Relaxed structures from a DFT study of Be on Hf's site in HfZrO4 (P21)

They can include metastable forms and reference structures, such as a clean host or a free molecule. Learned potentials proposed many of the starting structures, and made any amorphous part.

A periodic cell (BeHf15O64Zr16, charge +2), relaxed in r2SCAN with forces of up to 0.43 eV/Å left:
96
Lattice="-0.0046 0 10.5321 10.0993 0 5.2652 -0.0023 10.1551 5.266" pbc="T T T"
Zr 1.064 2.671 2.478
O 2.843 3.252 3.321
O 0.174 1.295 3.783
O 5.274 1.268 3.887
O 0.212 6.442 3.913
O 0.187 3.864 4.048
O 2.789 0.777 4.383
O 7.924 0.764 4.569
O 2.856 5.867 4.563
Hf 3.867 2.541 5.073
Hf 1.184 0.017 5.443
Hf 6.278 0.025 5.442
Hf 1.188 5.11 5.453
O 7.231 3.237 5.987
O 2.221 3.316 5.972
O 2.314 8.357 6.036
O 4.842 1.243 6.43
O 10.063 1.237 6.373
O 4.897 6.303 6.446
O 2.435 9.796 6.353
O 4.869 3.772 6.701
O 2.186 0.746 7.234
O 7.207 0.724 7.202
O 2.184 5.841 7.179
O 7.231 5.794 7.169
Zr 1.167 2.595 7.714
Zr 6.298 7.584 7.738
Zr 6.223 2.525 7.764
Zr 1.129 7.617 7.817
Zr 3.866 5.066 8.05
Zr 8.91 5.173 8.11
Zr 4.031 10.073 8.133
O 7.915 3.312 8.614
O 7.976 8.335 8.616
O 2.878 8.378 8.631
O 2.859 3.219 8.685
O 0.132 1.351 9.047
O 5.216 6.343 9.105
O 4.971 1.247 9.164
O 0.176 6.367 9.169
O 0.187 3.849 9.345
O 5.268 8.889 9.321
O 5.246 3.812 9.357
O 0.192 8.92 9.393
O 7.824 0.812 9.793
O 2.829 5.832 9.829
O 7.904 5.879 9.833
Be 0.641 0.336 10.227
Hf 8.889 2.555 10.342
O 2.299 0.467 10.414
Hf 3.894 2.645 10.438
Hf 3.87 7.587 10.363
Hf 9.007 7.718 10.421
Hf 6.216 0.017 10.705
Hf 1.153 5.113 10.72
Hf 6.254 5.104 10.69
O 7.236 3.285 11.244
O 7.28 8.395 11.245
O 2.181 3.297 11.288
O 2.271 8.44 11.286
O 9.914 1.285 11.671
O 4.862 6.344 11.718
O 4.727 1.252 11.768
O 9.928 6.346 11.751
O 4.858 3.814 11.933
O 9.904 3.827 11.922
O 4.91 8.868 11.912
O 9.888 8.794 12.055
O 7.218 5.781 12.449
O 7.156 0.74 12.454
O 2.152 5.839 12.462
Zr 6.242 2.571 13.02
Zr 6.302 7.612 12.987
Zr 1.196 7.685 13.061
Zr 3.892 10.063 13.208
Zr 8.896 0.014 13.304
Zr 3.841 5.094 13.322
Zr 8.918 5.094 13.342
Zr 8.952 10.142 13.271
O 7.914 3.285 13.908
O 2.926 8.344 13.924
O 7.953 8.328 13.908
O 5.257 6.332 14.373
O 5.198 3.807 14.603
O 5.305 8.888 14.566
O 0.166 9.082 14.716
O 7.898 5.834 15.111
Hf 8.938 2.549 15.643
Hf 4.035 7.564 15.577
Hf 8.918 7.635 15.661
Hf 6.253 5.023 15.966
O 7.288 8.426 16.526
O 9.913 6.395 17.04
O 9.859 3.858 17.204
O 4.922 8.835 17.191
O 9.964 8.918 17.242

A periodic cell (BeHf15O64Zr16, charge -1, atomic moments summing to 0.9 μB), relaxed in r2SCAN with forces of up to 0.15 eV/Å left:
96
Lattice="-0.0046 0 10.5321 10.0993 0 5.2652 -0.0023 10.1551 5.266" pbc="T T T"
O 2.411 0.909 1.86
Zr 1.203 2.53 2.388
O 2.885 3.256 3.345
O 0.182 1.287 3.765
O 5.243 1.254 3.838
O 0.217 6.434 3.914
O 0.199 3.851 4.066
O 2.843 0.747 4.542
O 7.885 0.762 4.556
O 2.908 5.72 4.585
Hf 3.883 2.531 5.075
Hf 1.194 0.004 5.433
Hf 1.2 5.085 5.459
O 2.203 3.232 5.947
O 7.244 3.256 5.981
O 2.237 7.937 6.044
O 10.056 1.208 6.282
O 4.865 1.241 6.438
O 4.875 6.3 6.497
O 4.87 3.77 6.697
O 7.242 0.73 7.187
O 7.227 5.777 7.199
O 2.168 0.707 7.265
O 2.098 5.578 7.294
Zr 1.191 2.6 7.712
Zr 1.22 7.603 7.717
Zr 6.225 2.517 7.759
Zr 6.274 7.594 7.769
Zr 3.923 10.133 8.049
Zr 3.873 5.032 8.101
Zr 8.936 5.128 8.115
O 7.918 3.292 8.613
O 7.995 8.323 8.639
O 2.905 3.178 8.652
O 2.899 8.37 8.653
O 0.1 1.367 9.005
O 5.083 1.231 9.112
O 5.236 6.323 9.139
O 0.17 6.374 9.167
O 0.213 3.848 9.35
O 5.227 3.774 9.382
O 0.193 8.922 9.381
O 5.289 8.86 9.358
O 7.872 0.787 9.79
O 7.91 5.848 9.842
O 2.836 5.862 9.843
O 2.482 0.796 10.03
Be 0.849 0.397 10.153
Hf 8.938 2.55 10.33
Hf 3.817 2.51 10.446
Hf 3.882 7.609 10.371
Hf 9.032 7.715 10.428
Hf 1.155 5.14 10.727
Hf 6.252 5.07 10.704
Hf 6.255 10.152 10.704
O 7.279 3.285 11.238
O 2.235 3.436 11.261
O 2.242 8.402 11.284
O 7.28 8.376 11.265
O 4.936 1.245 11.678
O 9.938 1.272 11.654
O 4.87 6.335 11.727
O 9.899 6.307 11.746
O 9.905 3.799 11.928
O 4.884 3.78 11.965
O 4.888 8.871 11.957
O 9.865 8.763 12.058
O 7.233 0.712 12.444
O 7.214 5.774 12.472
O 2.158 5.865 12.486
Zr 6.266 2.54 13
Zr 6.26 7.601 13.023
Zr 1.193 7.688 13.067
Zr 8.918 0.007 13.32
Zr 3.852 5.065 13.323
Zr 8.939 5.091 13.338
Zr 3.87 10.082 13.296
Zr 8.98 10.133 13.254
O 7.946 3.272 13.889
O 2.919 8.313 13.921
O 7.916 8.35 13.933
O 5.244 6.32 14.395
O 5.254 3.79 14.611
O 5.26 8.877 14.608
O 0.233 9.092 14.71
O 7.896 5.83 15.115
Hf 8.945 2.542 15.641
Hf 8.938 7.631 15.639
Hf 3.893 7.552 15.657
Hf 6.261 10.13 15.946
Hf 6.237 5.047 15.98
O 7.281 8.366 16.546
O 9.895 6.38 17.05
O 9.893 3.81 17.203
O 4.89 8.847 17.221
O 9.945 8.902 17.232

A periodic cell (BeHf15O64Zr16, charge +4), relaxed in HSE06 with forces of up to 0.15 eV/Å left:
96
Lattice="-0.0046 0 10.5321 10.0993 0 5.2652 -0.0023 10.1551 5.266" pbc="T T T"
O 2.384 0.897 1.726
Zr 1.149 2.585 2.503
O 2.823 3.326 3.424
O 0.189 1.237 3.842
O 0.147 6.305 3.822
O 5.269 1.242 3.857
O 0.188 3.785 4.057
O 2.818 0.772 4.448
O 7.928 0.761 4.534
Hf 3.87 2.515 5.105
Hf 1.207 5.062 5.4
O 0.845 9.178 5.539
O 7.254 3.246 6.026
O 2.266 3.366 6.061
O 4.9 1.217 6.425
O 4.942 6.281 6.4
O 9.976 1.263 6.459
O 4.896 3.742 6.718
O 0.09 8.816 6.679
O 2.329 5.974 7.022
O 7.28 5.824 7.131
O 7.239 0.695 7.185
O 2.255 0.809 7.238
Zr 1.177 2.549 7.747
Zr 6.266 7.568 7.689
Zr 6.224 2.462 7.772
Zr 3.877 5.012 8.013
Zr 8.917 5.036 8.01
Zr 1.25 7.389 7.999
Zr 8.925 0.026 8.087
Zr 3.985 10.137 8.079
O 2.862 8.437 8.53
O 7.922 3.218 8.602
O 7.985 8.271 8.617
O 2.81 3.299 8.743
O 5.189 6.287 9.047
O 4.926 1.18 9.126
O 0.104 6.261 9.148
O 0.247 1.205 9.162
O 5.228 3.747 9.337
O 0.174 3.772 9.341
O 5.278 8.853 9.264
O 0.2 8.835 9.446
O 2.677 6.015 9.633
O 7.852 5.696 9.737
O 7.848 0.76 9.759
Hf 3.905 7.589 10.316
Hf 8.924 2.522 10.364
Hf 8.759 7.337 10.409
Hf 3.872 2.593 10.474
Be 0.838 0.736 10.566
Hf 6.198 5 10.678
Hf 1.175 5.066 10.703
Hf 6.276 10.151 10.67
O 2.412 0.944 10.818
Hf 1.208 10.131 10.754
O 7.304 8.392 11.242
O 7.267 3.263 11.276
O 2.29 3.479 11.393
O 2.362 8.469 11.357
O 9.928 1.244 11.747
O 4.925 1.252 11.741
O 4.882 6.304 11.66
O 9.993 6.318 11.769
O 9.939 3.793 11.933
O 4.948 8.821 11.885
O 4.905 3.767 11.959
O 7.328 5.865 12.315
O 7.253 0.681 12.438
O 2.251 5.92 12.363
Zr 6.268 2.498 13.012
Zr 6.331 7.593 12.953
Zr 1.278 7.552 13.055
Zr 3.906 10.012 13.141
Zr 3.833 5.02 13.284
Zr 8.891 5.01 13.308
O 8.047 8.323 13.805
O 7.908 3.271 13.91
O 2.798 8.511 14.132
O 5.228 6.306 14.296
O 5.351 8.828 14.481
O 5.21 3.779 14.594
O 0.1 8.764 14.944
O 7.851 5.838 15.024
O 2.8 5.937 14.969
Hf 4.079 7.505 15.486
Hf 8.906 2.528 15.652
Hf 8.89 7.566 15.661
Hf 6.209 10.135 15.938
Hf 6.268 4.981 15.957
O 7.246 8.382 16.503
O 9.949 6.343 16.989
O 4.777 8.829 17.096
O 9.934 3.794 17.206
O 10.05 8.869 17.402
Zr 8.892 10.14 18.617

A periodic cell (BeHf15O64Zr16, charge +3, net moment 1 μB), relaxed in HSE06 with forces of up to 0.27 eV/Å left:
96
Lattice="-0.0046 0 10.5321 10.0993 0 5.2652 -0.0023 10.1551 5.266" pbc="T T T"
O 2.39 0.903 1.728
Zr 1.146 2.587 2.494
O 2.838 3.312 3.416
O 0.184 1.234 3.819
O 5.272 1.239 3.859
O 0.196 6.327 3.854
O 0.19 3.786 4.071
O 7.945 0.731 4.549
O 2.824 0.769 4.456
Hf 3.884 2.52 5.104
Hf 1.211 5.058 5.428
O 7.248 3.221 6.03
O 2.275 3.351 6.063
O 4.897 1.218 6.431
O 10.002 1.254 6.438
O 4.945 6.283 6.424
O 4.898 3.746 6.731
O 2.284 6.002 7.063
O 7.235 0.679 7.189
O 2.236 0.763 7.247
O 7.284 5.82 7.174
Zr 6.274 7.577 7.712
Zr 1.188 2.545 7.753
Zr 6.229 2.47 7.782
Zr 1.106 7.52 7.897
Zr 3.855 5.04 8.025
Zr 8.931 5.07 8.07
Zr 3.973 10.123 8.078
O 2.82 8.421 8.513
O 7.908 3.266 8.624
O 7.993 8.309 8.619
O 2.827 3.269 8.73
O 0.236 1.234 9.146
O 4.938 1.196 9.131
O 0.133 6.303 9.137
O 5.207 6.301 9.051
O 5.241 3.767 9.349
O 5.261 8.852 9.264
O 0.184 3.787 9.355
O 0.166 8.859 9.437
O 2.777 5.896 9.718
O 7.834 0.772 9.767
O 7.901 5.788 9.815
Hf 3.889 7.565 10.304
Hf 8.916 2.511 10.356
Hf 8.876 7.493 10.427
Be 0.854 0.689 10.54
Hf 3.884 2.618 10.479
Hf 6.235 5.034 10.683
Hf 1.18 5.072 10.705
Hf 1.197 10.135 10.726
Hf 6.276 10.144 10.673
O 2.436 0.96 10.826
O 7.26 8.342 11.231
O 7.273 3.27 11.275
O 2.309 8.428 11.298
O 2.275 3.469 11.388
O 9.936 1.245 11.733
O 4.927 1.262 11.742
O 4.882 6.315 11.671
O 9.95 6.266 11.757
O 4.918 8.829 11.878
O 4.905 3.78 11.965
O 9.95 3.773 11.954
O 9.923 8.722 12.057
O 7.246 0.695 12.437
O 7.262 5.793 12.421
O 2.24 5.895 12.401
Zr 6.265 2.511 13.011
Zr 1.253 7.568 12.993
Zr 6.31 7.581 12.957
Zr 3.918 10.022 13.155
Zr 8.899 0.012 13.322
Zr 3.842 5.027 13.299
Zr 8.901 5.01 13.326
Zr 8.95 10.122 13.307
O 7.93 3.234 13.908
O 7.963 8.304 13.881
O 2.844 8.436 14.047
O 5.241 6.312 14.331
O 5.326 8.841 14.49
O 5.227 3.782 14.603
O 0.191 8.813 14.695
O 2.841 5.889 15.018
O 7.895 5.788 15.086
Hf 4.071 7.499 15.505
Hf 8.921 2.526 15.661
Hf 8.885 7.575 15.673
O 1.034 9.206 15.688
Hf 6.21 10.139 15.936
Hf 6.277 4.979 15.987
O 7.226 8.374 16.519
O 9.951 6.343 17.008
O 4.763 8.832 17.104
O 9.919 3.803 17.229
O 9.991 8.867 17.32

A periodic cell (BeHf15O64Zr16, charge +2), relaxed in HSE06 with forces of up to 0.18 eV/Å left:
96
Lattice="-0.0046 0 10.5321 10.0993 0 5.2652 -0.0023 10.1551 5.266" pbc="T T T"
O 2.296 0.808 1.657
Zr 1.131 2.558 2.396
O 2.846 3.233 3.302
O 5.232 1.248 3.813
O 0.145 1.292 3.759
O 0.233 6.45 3.89
O 0.194 3.859 4.027
O 2.791 0.805 4.446
Hf 3.851 2.555 5.058
Hf 6.26 0.006 5.38
Hf 1.154 5.122 5.367
Hf 1.196 0.036 5.46
O 7.237 3.241 5.999
O 2.244 3.391 6.013
O 2.268 7.242 6.247
O 9.925 1.233 6.349
O 4.859 1.228 6.39
O 4.914 6.274 6.465
O 4.902 3.751 6.719
O 2.284 6.052 7.064
O 7.187 0.704 7.177
O 7.258 5.836 7.171
O 2.209 0.786 7.268
Zr 6.24 2.476 7.745
Zr 1.178 2.607 7.72
Zr 6.273 7.618 7.722
Zr 1.042 7.704 7.921
Zr 8.924 0.007 7.994
Zr 3.998 5.015 8.1
Zr 8.915 5.146 8.087
Zr 3.932 10.138 8.057
O 7.896 3.323 8.594
O 7.957 8.356 8.617
O 2.802 8.455 8.629
O 2.848 3.295 8.679
O 4.909 1.225 9.095
O 0.156 1.362 9.068
O 5.261 6.323 9.096
O 0.154 6.381 9.177
O 5.238 3.791 9.348
O 0.199 3.876 9.314
O 5.231 8.867 9.273
O 0.136 8.944 9.438
O 7.799 0.831 9.741
O 2.811 5.882 9.713
O 7.959 5.853 9.827
Be 0.648 0.391 10.329
Hf 8.913 2.557 10.317
Hf 3.869 7.591 10.333
Hf 3.854 2.593 10.449
Hf 9.022 7.717 10.424
O 2.27 0.743 10.747
Hf 1.168 5.139 10.723
Hf 6.3 5.081 10.693
O 7.272 3.288 11.246
O 7.298 8.398 11.245
O 2.237 3.451 11.302
O 2.308 8.491 11.344
O 4.873 1.251 11.703
O 9.941 1.306 11.68
O 4.884 6.324 11.68
O 9.913 6.346 11.8
O 4.896 3.765 11.925
O 9.946 3.848 11.916
O 4.916 8.836 11.884
O 9.954 8.846 12.057
O 7.223 0.713 12.414
O 7.229 5.792 12.448
O 2.218 5.957 12.412
Zr 6.272 2.522 12.994
Zr 6.31 7.604 12.963
Zr 1.202 7.704 13.053
Zr 3.902 10.029 13.151
Zr 8.919 0.029 13.343
Zr 3.839 5.035 13.262
Zr 8.925 5.092 13.32
O 7.922 3.299 13.872
O 7.955 8.325 13.891
O 2.832 8.432 14.081
O 5.254 6.323 14.341
O 5.302 8.866 14.497
O 5.225 3.787 14.581
O 0.175 9.117 14.765
O 7.88 0.801 15.05
O 2.922 5.692 15.002
O 7.906 5.817 15.101
Hf 4.029 7.484 15.525
Hf 8.934 2.578 15.617
Hf 8.88 7.615 15.682
Hf 6.202 10.152 15.929
Hf 6.263 5.001 15.961
O 7.213 8.389 16.514
O 9.92 6.394 17.055
O 4.786 8.836 17.138
O 9.907 3.837 17.196
O 9.961 8.918 17.279

A periodic cell (BeHf15O64Zr16, charge +1, net moment 1 μB), relaxed in HSE06 with forces of up to 0.26 eV/Å left:
96
Lattice="-0.0046 0 10.5321 10.0993 0 5.2652 -0.0023 10.1551 5.266" pbc="T T T"
O 2.124 0.603 1.757
Zr 1.057 2.651 2.467
O 2.854 3.251 3.311
O 5.282 1.273 3.842
O 0.201 6.372 3.845
O 0.223 1.296 3.871
O 0.176 3.847 4.035
O 2.852 0.745 4.443
O 2.876 5.794 4.535
O 7.928 0.746 4.561
Hf 3.853 2.552 5.06
Hf 1.187 0.031 5.433
Hf 6.281 0.011 5.421
Hf 1.181 5.108 5.443
Be 1.035 9.183 5.457
O 2.147 8.139 5.912
O 7.237 3.247 5.986
O 2.195 3.291 5.957
O 4.858 1.252 6.403
O 4.887 6.323 6.439
O 9.737 1.443 6.667
O 4.878 3.781 6.69
O 7.138 0.674 7.231
O 2.166 5.752 7.216
O 7.242 5.829 7.151
O 2.204 0.754 7.25
Zr 6.252 2.518 7.717
Zr 1.158 2.588 7.736
Zr 1.194 7.617 7.743
Zr 6.273 7.608 7.697
Zr 8.972 0.057 8.015
Zr 3.877 5.063 8.038
Zr 8.918 5.138 8.056
Zr 4.01 10.122 8.118
O 7.912 3.311 8.595
O 7.955 8.346 8.589
O 2.899 8.353 8.582
O 2.868 3.235 8.672
O 0.064 1.408 8.986
O 4.907 1.252 9.143
O 0.198 6.386 9.134
O 5.241 6.357 9.076
O 5.268 3.827 9.325
O 0.19 3.874 9.326
O 0.203 8.938 9.319
O 5.263 8.9 9.287
O 7.842 0.811 9.759
O 2.886 5.807 9.82
O 7.919 5.85 9.803
Hf 8.913 2.559 10.349
Hf 3.883 7.587 10.337
Hf 8.93 7.637 10.345
Hf 3.932 2.7 10.422
Hf 6.219 0.013 10.683
Hf 1.174 5.127 10.698
Hf 6.262 5.11 10.687
O 2.048 0.432 10.991
O 7.234 3.286 11.233
O 7.269 8.363 11.224
O 2.181 3.283 11.265
O 2.26 8.419 11.26
O 4.78 1.264 11.729
O 9.927 1.291 11.687
O 4.89 6.351 11.709
O 9.914 6.372 11.749
O 4.883 3.827 11.931
O 9.901 3.836 11.926
O 4.917 8.852 11.884
O 10.015 8.926 11.885
O 7.217 0.751 12.436
O 7.243 5.805 12.437
O 2.193 5.86 12.441
Zr 6.279 2.568 13.005
Zr 6.296 7.608 12.996
Zr 1.19 7.667 13.012
Zr 3.924 10.064 13.138
Zr 8.953 0.051 13.335
Zr 3.848 5.085 13.32
Zr 8.934 5.108 13.338
O 7.982 8.339 13.834
O 7.888 3.335 13.899
O 2.892 8.42 13.904
O 5.231 6.346 14.348
O 5.279 8.896 14.539
O 5.208 3.812 14.581
O 0.247 8.914 14.636
O 7.904 5.864 15.08
Hf 8.977 2.508 15.625
Hf 3.912 7.578 15.589
Hf 8.932 7.657 15.613
Hf 6.252 5.039 15.943
O 7.251 8.408 16.484
O 9.93 6.424 17.002
O 9.927 3.927 17.194
O 4.859 8.872 17.172
O 9.958 8.932 17.221

A periodic cell (BeHf15O64Zr16), relaxed in HSE06 with forces of up to 0.23 eV/Å left:
96
Lattice="-0.0046 0 10.5321 10.0993 0 5.2652 -0.0023 10.1551 5.266" pbc="T T T"
O 2.227 0.771 1.765
Zr 1.085 2.593 2.418
O 2.848 3.26 3.325
O 5.246 1.258 3.812
O 0.212 1.29 3.862
O 0.208 6.388 3.86
O 0.168 3.842 4.038
O 2.845 0.741 4.459
O 2.882 5.779 4.548
O 7.904 0.749 4.559
Hf 3.845 2.543 5.053
Hf 1.183 0.032 5.422
Hf 1.182 5.1 5.443
O 2.156 8.123 5.923
O 7.221 3.241 5.99
O 2.187 3.275 5.959
O 4.846 1.236 6.396
O 4.883 6.314 6.449
O 9.703 1.439 6.661
O 4.865 3.77 6.704
O 7.123 0.667 7.227
O 2.153 5.722 7.223
O 7.24 5.817 7.165
O 2.192 0.734 7.27
Zr 6.226 2.501 7.732
Zr 1.15 2.583 7.74
Zr 1.193 7.626 7.721
Zr 6.274 7.603 7.713
Zr 8.97 0.051 8.002
Zr 3.862 5.037 8.061
Zr 8.919 5.136 8.077
Zr 3.945 10.131 8.054
O 7.881 3.319 8.607
O 2.893 8.349 8.58
O 7.974 8.341 8.597
O 2.849 3.207 8.685
O 0.019 1.428 8.97
O 4.917 1.23 9.119
O 5.238 6.328 9.076
O 0.186 6.395 9.133
O 0.187 3.879 9.331
O 0.201 8.934 9.317
O 5.262 8.876 9.287
O 5.218 3.782 9.36
O 7.839 0.812 9.756
O 2.864 5.83 9.813
O 7.919 5.86 9.819
Hf 8.919 2.559 10.341
Hf 3.882 7.586 10.329
Hf 3.857 2.608 10.45
Hf 8.982 7.677 10.353
Hf 1.159 5.146 10.709
Hf 6.256 5.082 10.678
Hf 6.258 10.152 10.672
O 2.185 0.588 10.848
O 7.241 3.282 11.238
O 7.294 8.374 11.231
O 2.192 3.386 11.286
O 2.263 8.428 11.261
O 4.853 1.249 11.711
O 9.933 1.294 11.674
O 4.889 6.333 11.696
O 9.906 6.38 11.753
O 4.866 3.792 11.942
O 9.896 3.838 11.931
O 4.915 8.84 11.889
O 10.055 8.966 11.883
O 7.244 0.741 12.433
O 7.23 5.788 12.442
O 2.194 5.893 12.45
Zr 6.264 2.548 12.997
Zr 6.292 7.593 12.99
Zr 1.188 7.688 13.02
Zr 3.918 10.054 13.153
Zr 8.957 0.044 13.335
Zr 3.838 5.068 13.314
Zr 8.928 5.106 13.346
O 7.981 8.323 13.833
O 7.876 3.337 13.9
O 2.904 8.402 13.905
O 5.222 6.336 14.345
O 5.29 8.878 14.539
O 5.21 3.8 14.592
O 0.29 8.951 14.639
O 7.898 5.859 15.091
Hf 8.963 2.517 15.627
Hf 3.911 7.579 15.602
Hf 8.937 7.656 15.613
Hf 6.226 10.151 15.942
Hf 6.245 5.034 15.953
Be 1.181 9.344 15.982
O 7.256 8.395 16.493
O 9.918 6.426 17.02
O 9.922 3.918 17.196
O 4.871 8.861 17.178
O 9.955 8.935 17.211

A periodic cell (BeHf15O64Zr16, charge -1, net moment 1 μB), relaxed in HSE06 with forces of up to 0.13 eV/Å left:
96
Lattice="-0.0046 0 10.5321 10.0993 0 5.2652 -0.0023 10.1551 5.266" pbc="T T T"
O 2.223 0.682 1.878
Zr 1.171 2.481 2.41
Zr 3.913 0.011 2.845
O 2.856 3.241 3.338
O 0.173 6.316 3.835
O 0.215 1.288 3.889
O 5.241 1.279 3.871
O 0.171 3.813 4.057
O 2.863 0.735 4.553
O 7.873 0.726 4.567
O 2.839 5.82 4.561
Hf 3.852 2.546 5.103
Hf 1.169 0.015 5.43
Hf 1.154 5.085 5.426
O 2.186 3.307 5.978
O 7.241 3.257 5.976
O 2.232 8.475 5.993
O 4.859 6.335 6.444
O 4.825 1.273 6.479
O 9.763 1.301 6.621
O 4.866 3.807 6.688
O 2.155 0.72 7.208
O 7.143 0.684 7.223
O 2.181 5.848 7.181
O 7.212 5.782 7.178
Zr 6.215 2.531 7.729
Zr 6.21 7.599 7.712
Zr 1.221 7.653 7.72
Zr 1.144 2.547 7.754
Zr 8.913 5.056 8.044
Zr 8.905 0.093 8.081
Zr 3.858 5.065 8.065
O 2.874 3.234 8.614
O 7.92 3.241 8.6
O 2.884 8.334 8.621
O 7.845 8.341 8.584
O 0.02 1.392 8.99
O 5.221 1.267 9.129
O 5.213 6.34 9.099
O 0.193 6.386 9.111
O 5.224 3.805 9.332
O 0.186 3.854 9.336
O 0.206 8.92 9.272
O 5.21 8.887 9.342
O 7.904 0.757 9.825
O 2.852 5.806 9.818
O 7.898 5.796 9.793
O 2.907 0.654 9.901
Hf 8.913 7.63 10.259
Hf 3.862 2.515 10.375
Hf 8.931 2.558 10.37
Hf 3.86 7.607 10.382
Hf 6.226 0.004 10.716
Hf 1.169 5.094 10.715
Hf 6.226 5.07 10.7
Hf 6.213 10.143 10.72
O 2.201 3.289 11.241
O 7.243 3.285 11.243
O 7.21 8.323 11.21
O 2.177 8.357 11.239
O 9.926 1.297 11.701
O 4.862 6.339 11.725
O 9.918 6.417 11.727
O 4.871 1.273 11.762
O 9.762 8.858 11.935
O 4.874 3.803 11.958
O 9.905 3.848 11.95
O 4.848 8.875 11.963
O 7.228 0.74 12.448
O 7.224 5.801 12.446
O 2.167 5.81 12.458
Zr 6.249 2.545 13.012
Zr 6.232 7.619 12.986
Zr 1.138 7.665 13.019
Zr 8.947 0.005 13.346
Zr 3.837 5.065 13.321
Zr 8.914 5.107 13.35
Zr 3.83 10.147 13.361
O 7.956 8.338 13.827
O 7.889 3.325 13.901
O 2.886 8.302 13.86
O 5.214 6.337 14.359
O 0.102 8.833 14.469
O 5.202 3.81 14.605
O 5.244 8.877 14.598
O 7.902 5.849 15.085
Hf 8.955 2.471 15.63
Hf 3.868 7.604 15.605
Hf 8.936 7.647 15.604
Hf 6.239 5.053 15.954
Be 2.193 10.051 16.302
O 7.231 8.349 16.473
O 9.893 6.366 17.002
O 9.892 8.914 17.145
O 9.941 3.812 17.204
O 4.869 8.889 17.22

A periodic cell (BeHf15O64Zr16, charge -2), relaxed in HSE06 with forces of up to 0.29 eV/Å left:
96
Lattice="-0.0046 0 10.5321 10.0993 0 5.2652 -0.0023 10.1551 5.266" pbc="T T T"
O 2.206 0.691 1.868
Zr 1.139 2.499 2.393
O 2.854 3.241 3.332
O 0.22 1.267 3.868
O 5.228 1.273 3.854
O 0.189 6.333 3.861
O 0.167 3.803 4.048
O 2.864 0.733 4.554
O 7.865 0.739 4.568
O 2.856 5.803 4.561
Hf 3.853 2.543 5.091
Hf 1.159 0.013 5.418
Hf 1.165 5.066 5.425
O 2.184 3.283 5.971
O 7.231 3.256 5.971
O 2.27 8.459 5.982
O 4.825 1.27 6.473
O 4.864 6.334 6.452
O 9.728 1.389 6.631
O 4.865 3.805 6.688
O 2.148 0.706 7.205
O 7.144 0.672 7.218
O 2.178 5.833 7.169
O 7.216 5.79 7.187
Zr 6.223 2.522 7.729
Zr 6.23 7.612 7.738
Zr 1.146 7.685 7.676
Zr 1.14 2.536 7.75
Zr 8.951 0.021 7.993
Zr 3.843 5.072 8.058
Zr 8.913 5.092 8.075
Zr 3.883 10.15 8.099
O 2.871 3.228 8.604
O 7.904 3.273 8.602
O 2.853 8.348 8.622
O 7.855 8.357 8.628
O 0.014 1.399 8.99
O 5.214 1.268 9.121
O 5.207 6.342 9.099
O 0.175 6.393 9.109
O 5.218 3.805 9.336
O 0.188 3.862 9.328
O 0.181 8.914 9.288
O 5.201 8.883 9.343
O 7.909 0.744 9.804
O 2.85 5.802 9.817
O 7.903 5.828 9.818
O 2.892 0.658 9.891
Hf 8.918 2.53 10.345
Hf 3.851 2.516 10.372
Hf 3.839 7.611 10.369
Hf 8.976 7.695 10.353
Hf 6.24 0.003 10.703
Hf 1.151 5.115 10.713
Hf 6.235 5.08 10.69
Hf 6.212 10.145 10.718
O 2.19 3.298 11.233
O 7.238 3.276 11.23
O 7.21 8.339 11.229
O 2.164 8.354 11.238
O 4.869 1.269 11.745
O 9.922 1.286 11.691
O 4.853 6.336 11.719
O 9.925 6.343 11.716
O 9.904 3.817 11.947
O 4.871 3.801 11.955
O 9.82 8.817 11.975
O 4.837 8.879 11.958
O 7.229 0.739 12.443
O 7.218 5.798 12.45
O 2.162 5.811 12.457
Zr 6.246 2.541 13.003
Zr 6.228 7.625 12.987
Zr 1.132 7.681 13.024
Zr 3.833 5.067 13.316
Zr 8.915 5.1 13.336
Zr 8.949 0.002 13.356
Zr 3.821 10.142 13.361
O 7.882 3.324 13.886
O 2.896 8.29 13.855
O 7.888 8.326 13.889
O 5.222 6.332 14.361
O 0.129 8.851 14.454
O 5.206 3.806 14.599
O 5.232 8.879 14.604
O 7.91 5.823 15.1
Hf 8.952 2.49 15.631
Hf 3.877 7.6 15.614
Hf 8.914 7.651 15.604
Hf 6.237 5.053 15.959
Be 2.163 10.037 16.284
O 7.229 8.351 16.508
O 9.89 6.396 17.018
O 9.882 8.924 17.14
O 9.937 3.875 17.201
O 4.883 8.89 17.232
